First-principles data

At the r2SCAN meta-GGA level, La3Cu3Sb4 (space group I-43d, No. 220) shows a 5d-projected electron count per La site in the occupied bands of 2.2, a mean energy of the filled lanthanum 5d states measured from the valence band edge of -2.59 eV, a 4f-projected electron count per La site in the occupied bands of 0.2, a mean energy of the filled lanthanum 4f states measured from the valence band edge of -1.60 eV, a 3d-projected electron count per Cu site in the occupied bands of 9.7 and a mean energy of the filled copper 3d states measured from the valence band edge of -3.20 eV.

According to r2SCAN meta-GGA, Ti2NiIrCu2Ga2 (space group P-4m2, No. 115) has a 3d-projected electron count per Cu site in the occupied bands of 9.7, a centroid of the occupied Cu 3d PDOS (E_F = 0) of -3.57 eV, a 4s-projected electron count per Ga site in the occupied bands of 1.2, a centroid of the occupied Ga 4s PDOS (E_F = 0) of -7.63 eV, a 4p-projected electron count per Ga site in the occupied bands of 2.8 and a centroid of the occupied Ga 4p PDOS (E_F = 0) of -3.71 eV.

At the r2SCAN+U level, KVOF3 (space group Pnma) shows a 3p-projected electron count per K site in the occupied bands of 6.0, a mean energy of the filled potassium 3p states measured from the valence band edge of -11.95 eV, a 3d-projected electron count per V site in the occupied bands of 2.9, a mean energy of the filled vanadium 3d states measured from the valence band edge of -3.23 eV, a 2p-projected electron count per O site in the occupied bands of 4.6 and a mean energy of the filled oxygen 2p states measured from the valence band edge of -3.05 eV.

According to r2SCAN meta-GGA, huntite-type terbium aluminum borate has a 5d-projected electron count per Tb site in the occupied bands of 1.1, a mean energy of the filled terbium 5d states measured from the valence band edge of -3.14 eV, a 3p-projected electron count per Al site in the occupied bands of 0.7, a mean energy of the filled aluminum 3p states measured from the valence band edge of -4.48 eV, a 2p-projected electron count per B site in the occupied bands of 1.0 and a mean energy of the filled boron 2p states measured from the valence band edge of -4.72 eV.

At the r2SCAN meta-GGA level, Ni6Cu5Ge (space group Immm, No. 71) shows a 3d-projected electron count per Ni site in the occupied bands of 8.9, a centroid of the occupied Ni 3d PDOS (E_F = 0) of -1.57 eV, a 3d-projected electron count per Cu site in the occupied bands of 9.7, a centroid of the occupied Cu 3d PDOS (E_F = 0) of -2.88 eV, a 4s-projected electron count per Ge site in the occupied bands of 1.5 and a centroid of the occupied Ge 4s PDOS (E_F = 0) of -9.85 eV.

According to r2SCAN meta-GGA, Sr2Au6ZnGe (space group C2/m) has a 5d-projected electron count per Au site in the occupied bands of 9.8, a centroid of the occupied Au 5d PDOS (E_F = 0) of -4.71 eV, a 3d-projected electron count per Zn site in the occupied bands of 10, a centroid of the occupied Zn 3d PDOS (E_F = 0) of -7.58 eV, a 4s-projected electron count per Ge site in the occupied bands of 1.7 and a centroid of the occupied Ge 4s PDOS (E_F = 0) of -8.71 eV.

According to r2SCAN meta-GGA, ScMg5Ga6 (space group Immm, No. 71) has a 3d-projected electron count per Sc site in the occupied bands of 2.1, a centroid of the occupied Sc 3d PDOS (E_F = 0) of -1.86 eV, a 4s-projected electron count per Ga site in the occupied bands of 1.4, a centroid of the occupied Ga 4s PDOS (E_F = 0) of -6.15 eV, a 4p-projected electron count per Ga site in the occupied bands of 2.7 and a centroid of the occupied Ga 4p PDOS (E_F = 0) of -2.99 eV.

At the r2SCAN meta-GGA level, Y5ZrIn6 (space group C2/m, No. 12) shows a 4d-projected electron count per Y site in the occupied bands of 2.1, a centroid of the occupied Y 4d PDOS (E_F = 0) of -1.85 eV, a 4d-projected electron count per Zr site in the occupied bands of 3.0, a centroid of the occupied Zr 4d PDOS (E_F = 0) of -1.56 eV, a 5s-projected electron count per In site in the occupied bands of 1.1 and a centroid of the occupied In 5s PDOS (E_F = 0) of -5.82 eV.

At the r2SCAN+rVV10 level, C6H4Cl2N2Ni (space group Pnma, No. 62) shows a 1s-projected electron count per H site in the occupied bands of 0.7, a mean energy of the filled hydrogen 1s states measured from the valence band edge of -6.12 eV, a 3p-projected electron count per Cl site in the occupied bands of 5.6 and a mean energy of the filled chlorine 3p states measured from the valence band edge of -2.44 eV.

According to r2SCAN meta-GGA, GdPdP (space group P63/mmc, No. 194) has a 5d-projected electron count per Gd site in the occupied bands of 2.0, a centroid of the occupied Gd 5d PDOS (E_F = 0) of -3.29 eV, a 4f-projected electron count per Gd site in the occupied bands of 7.1, a centroid of the occupied Gd 4f PDOS (E_F = 0) of -5.68 eV, a 4d-projected electron count per Pd site in the occupied bands of 9.2 and a centroid of the occupied Pd 4d PDOS (E_F = 0) of -3.93 eV.

According to r2SCAN meta-GGA, Ca2Pt3AlGe4 (space group P-4m2, No. 115) has a 5d-projected electron count per Pt site in the occupied bands of 9.1, a centroid of the occupied Pt 5d PDOS (E_F = 0) of -3.90 eV, a 3p-projected electron count per Al site in the occupied bands of 2.2, a centroid of the occupied Al 3p PDOS (E_F = 0) of -4.52 eV, a 4s-projected electron count per Ge site in the occupied bands of 1.5 and a centroid of the occupied Ge 4s PDOS (E_F = 0) of -9.11 eV.

According to r2SCAN+rVV10, Na3Tl3AgCl8 (space group C2/m) has a 6s-projected electron count per Tl site in the occupied bands of 1.9, a mean energy of the filled thallium 6s states measured from the valence band edge of -3.19 eV, a 6p-projected electron count per Tl site in the occupied bands of 0.8, a 4d-projected electron count per Ag site in the occupied bands of 9.5, a mean energy of the filled silver 4d states measured from the valence band edge of -3.12 eV and a 3p-projected electron count per Cl site in the occupied bands of 5.6.

According to r2SCAN meta-GGA, Ba6Ag2As (space group P21/c, No. 14) has a 4p-projected electron count per As site in the occupied bands of 5.1 and a centroid of the occupied As 4p PDOS (E_F = 0) of -2.04 eV.

At the r2SCAN meta-GGA level, Pd4Cu3Sn (space group P4/mmm, No. 123) shows a 5p-projected electron count per Sn site in the occupied bands of 2.7 and a centroid of the occupied Sn 5p PDOS (E_F = 0) of -4.42 eV.

At the r2SCAN+rVV10 level, AgAlSiSe4 (space group I-4, No. 82) shows a 4d-projected electron count per Ag site in the occupied bands of 9.9, a mean energy of the filled silver 4d states measured from the valence band edge of -2.85 eV, a 3p-projected electron count per Al site in the occupied bands of 1.7, a 3p-projected electron count per Si site in the occupied bands of 2.3, a 4p-projected electron count per Se site in the occupied bands of 4.6 and a mean energy of the filled selenium 4p states measured from the valence band edge of -2.58 eV.

At the r2SCAN+rVV10 level, K4Np3PuS8 (space group R-3m, No. 166) shows a 5f-projected electron count per Pu site in the occupied bands of 5.3, a mean energy of the filled plutonium 5f states measured from the valence band edge of -1.04 eV, a 3p-projected electron count per S site in the occupied bands of 4.8 and a mean energy of the filled sulfur 3p states measured from the valence band edge of -3.35 eV.

According to r2SCAN+rVV10, C6H4Cu2N2S2 (space group Ama2, No. 40) has a 3d-projected electron count per Cu site in the occupied bands of 9.7, a mean energy of the filled copper 3d states measured from the valence band edge of -1.88 eV, a 2p-projected electron count per C site in the occupied bands of 2.5, a mean energy of the filled carbon 2p states measured from the valence band edge of -6.16 eV, a 2p-projected electron count per N site in the occupied bands of 3.5 and a mean energy of the filled nitrogen 2p states measured from the valence band edge of -5.68 eV.

At the r2SCAN meta-GGA level, YSc6Se8 (space group Fm-3m, No. 225) shows a 4d-projected electron count per Y site in the occupied bands of 2.1, a 3d-projected electron count per Sc site in the occupied bands of 1.9, a centroid of the occupied Sc 3d PDOS (E_F = 0) of -3.41 eV, a 4p-projected electron count per Se site in the occupied bands of 4.7 and a centroid of the occupied Se 4p PDOS (E_F = 0) of -4.75 eV.

At the r2SCAN meta-GGA level, BaGe(IO3)6 (space group R3) shows a 5p-projected electron count per Ba site in the occupied bands of 6.0, a mean energy of the filled barium 5p states measured from the valence band edge of -10.43 eV, a 4s-projected electron count per Ge site in the occupied bands of 0.6, a mean energy of the filled germanium 4s states measured from the valence band edge of -8.47 eV, a 4p-projected electron count per Ge site in the occupied bands of 1.0 and a mean energy of the filled germanium 4p states measured from the valence band edge of -5.43 eV.

At the r2SCAN meta-GGA level, BaSr3Mg8 (space group P3m1) shows a 5p-projected electron count per Ba site in the occupied bands of 6.0 and a centroid of the occupied Ba 5p PDOS (E_F = 0) of -14.09 eV.

At the r2SCAN meta-GGA level, Sr2Mg15In2 (space group R-3m, No. 166) shows a 5s-projected electron count per In site in the occupied bands of 1.6, a centroid of the occupied In 5s PDOS (E_F = 0) of -5.38 eV, a 5p-projected electron count per In site in the occupied bands of 3.4 and a centroid of the occupied In 5p PDOS (E_F = 0) of -2.37 eV.

At the r2SCAN meta-GGA level, BaPd3AsP (space group Cmcm, No. 63) shows a 5p-projected electron count per Ba site in the occupied bands of 6.0, a centroid of the occupied Ba 5p PDOS (E_F = 0) of -13.93 eV, a 4d-projected electron count per Pd site in the occupied bands of 9.2, a centroid of the occupied Pd 4d PDOS (E_F = 0) of -3.52 eV, a 4s-projected electron count per As site in the occupied bands of 1.7 and a centroid of the occupied As 4s PDOS (E_F = 0) of -11.33 eV.

At the r2SCAN meta-GGA level, LiGa(CO3)2 (space group R-3, No. 148) shows a 4s-projected electron count per Ga site in the occupied bands of 0.5, a mean energy of the filled gallium 4s states measured from the valence band edge of -7.51 eV, a 4p-projected electron count per Ga site in the occupied bands of 0.9, a mean energy of the filled gallium 4p states measured from the valence band edge of -5.91 eV, a 2p-projected electron count per C site in the occupied bands of 1.4 and a mean energy of the filled carbon 2p states measured from the valence band edge of -6.01 eV.

At the r2SCAN meta-GGA level, LaCe2AcN4 (space group P2/m, No. 10) shows a 2p-projected electron count per N site in the occupied bands of 3.9 and a centroid of the occupied N 2p PDOS (E_F = 0) of -2.53 eV.

According to r2SCAN meta-GGA, Sc2AgIn (space group Fm-3m, No. 225) has a 3d-projected electron count per Sc site in the occupied bands of 1.8, a centroid of the occupied Sc 3d PDOS (E_F = 0) of -1.73 eV, a 4d-projected electron count per Ag site in the occupied bands of 9.7, a centroid of the occupied Ag 4d PDOS (E_F = 0) of -5.21 eV, a 5s-projected electron count per In site in the occupied bands of 1.3 and a centroid of the occupied In 5s PDOS (E_F = 0) of -6.06 eV.

According to r2SCAN+rVV10, Bi3InTe4 (space group I4/mmm) has a 6s-projected electron count per Bi site in the occupied bands of 1.9, a centroid of the occupied Bi 6s PDOS (E_F = 0) of -11.28 eV, a 6p-projected electron count per Bi site in the occupied bands of 2.8, a centroid of the occupied Bi 6p PDOS (E_F = 0) of -3.36 eV, a 5s-projected electron count per In site in the occupied bands of 1.7 and a centroid of the occupied In 5s PDOS (E_F = 0) of -4.35 eV.

At the r2SCAN+rVV10 level, C16H12CoN6S2 (space group C2/c) shows a 3d-projected electron count per Co site in the occupied bands of 7.2, a mean energy of the filled cobalt 3d states measured from the valence band edge of -2.10 eV, a 2p-projected electron count per C site in the occupied bands of 2.5, a mean energy of the filled carbon 2p states measured from the valence band edge of -5.34 eV, a 2p-projected electron count per N site in the occupied bands of 3.8 and a mean energy of the filled nitrogen 2p states measured from the valence band edge of -5.29 eV.

According to r2SCAN meta-GGA, Ti4In2C (space group I41/amd, No. 141) has a 3d-projected electron count per Ti site in the occupied bands of 2.9, a centroid of the occupied Ti 3d PDOS (E_F = 0) of -1.89 eV, a 5s-projected electron count per In site in the occupied bands of 1.2, a centroid of the occupied In 5s PDOS (E_F = 0) of -6.40 eV, a 5p-projected electron count per In site in the occupied bands of 2.6 and a centroid of the occupied In 5p PDOS (E_F = 0) of -2.77 eV.

According to r2SCAN meta-GGA, K2ZrSi3O9 (space group P63/m, No. 176) has a 3p-projected electron count per K site in the occupied bands of 6.0, a mean energy of the filled potassium 3p states measured from the valence band edge of -11.43 eV, a 4d-projected electron count per Zr site in the occupied bands of 1.7, a mean energy of the filled zirconium 4d states measured from the valence band edge of -3.05 eV, a 3p-projected electron count per Si site in the occupied bands of 0.9 and a mean energy of the filled silicon 3p states measured from the valence band edge of -4.06 eV.

According to r2SCAN meta-GGA, Ca3Y2Pt4 (space group P21/c, No. 14) has a 4d-projected electron count per Y site in the occupied bands of 1.9, a centroid of the occupied Y 4d PDOS (E_F = 0) of -2.65 eV, a 5d-projected electron count per Pt site in the occupied bands of 9.3 and a centroid of the occupied Pt 5d PDOS (E_F = 0) of -3.25 eV.

According to r2SCAN meta-GGA, BaCu3Si2 (space group C2/m) has a 5p-projected electron count per Ba site in the occupied bands of 6.0, a centroid of the occupied Ba 5p PDOS (E_F = 0) of -13.32 eV, a 3d-projected electron count per Cu site in the occupied bands of 9.7, a centroid of the occupied Cu 3d PDOS (E_F = 0) of -3.37 eV, a 3p-projected electron count per Si site in the occupied bands of 3.5 and a centroid of the occupied Si 3p PDOS (E_F = 0) of -2.89 eV.

According to r2SCAN meta-GGA, Pu2MnSi2 (space group C2/m) has a 6d-projected electron count per Pu site in the occupied bands of 2.5, a centroid of the occupied Pu 6d PDOS (E_F = 0) of -2.63 eV, a 5f-projected electron count per Pu site in the occupied bands of 5.3, a centroid of the occupied Pu 5f PDOS (E_F = 0) of -1.02 eV, a 3d-projected electron count per Mn site in the occupied bands of 5.5 and a centroid of the occupied Mn 3d PDOS (E_F = 0) of -2.97 eV.